crystal	space group	functional	shear modulus of elasticity [GPa]	Young's modulus (Y) [GPa]
SrPdGa3	Cmcm	r2SCAN	41	104
La2Rh2Au	Cmmm	r2SCAN	17	47
NaSr5Ge5N2	Pmmn	r2SCAN	30	74
RhPd	R-3m	r2SCAN	86	229
ZnSc3N2	P6_3/mmc	r2SCAN	63	162
Hf5Pt	P4/mmm	r²SCAN+rVV10	48	128
HfIr7N16	P1	r2SCAN	171	437
CrZn16Sn15Sb16As16	P1	r²SCAN+rVV10	30	76